The point defect Mg_Si in β-Si3N4 (charge -1, spin 1/2, about Cs symmetry, nucleus: N with 2 Si at 1.74 Å and 1 Mg at 2.01 Å, with the most spin) was studied in r2SCAN on HSE06 geometries, where its quadrupole coupling eQVzz/h of ¹⁴N equals 4.48 MHz and its net spin on the atom (in its Voronoi cell) equals 0.684 electrons.
Within r2SCAN on HSE06 geometries, the N_O-v_O complex in Si2N2O (Cmc21) (charge +2, spin 1/2, about Cs symmetry, nucleus: N with 2 Si at 1.68 Å, part of the defect and with the most spin) is found to have a quadrupole coupling eQVzz/h of ¹⁴N of 5.14 MHz and a net spin on the atom (in its Voronoi cell) of 0.776 electrons.
The point defect N_Ga in wurtzite GaN (charge +1, spin 1/2, about C3v symmetry, nucleus: N with 1 N at 1.45 Å and 3 Ga at 2.04 to 2.14 Å, 1.45 Å from the atom with the most spin, mean of 3 alike) was studied in r2SCAN on HSE06 geometries, where its quadrupole coupling eQVzz/h of ¹⁴N equals 5.35 MHz and its net spin on the atom (in its Voronoi cell) equals 0.047 electrons.
The point defect C_Al in wurtzite AlN (P63mc) (charge -2, spin 1/2, about Cs symmetry, nucleus: N with 1 C at 1.53 Å and 3 Al at 1.88 to 1.95 Å, 1.53 Å from the atom with the most spin, mean of 2 alike) was studied in r2SCAN on HSE06 geometries (remark: this charge is never the stable one), where its quadrupole coupling eQVzz/h of ¹⁴N equals 2.87 MHz and its net spin on the atom (in its Voronoi cell) equals 0.059 electrons.